Calculated properties

| crystal | space group | case | method | remark | specific surface energy [J/m2] |
|---|---|---|---|---|---|
| MoPb2 | P6_422, hexagonal | (0001) surface, slab thickness = 12.6 Å | DFT (PBEsol) | doubtful: the cell's symmetry or starting geometry may have kept it from a lower structure | 0.74 |